PBEsol predicts that ordered Hf0.5Ti0.5N in C2, monoclinic (+1.2% (001) biaxial strain) has an average DOS within approximately ±0.4 eV of the Fermi level of 0.391 states/eV per atom, a strain energy E_s of 4.588 meV per atom and an average in-plane stress (tensile positive) of 5.870 GPa.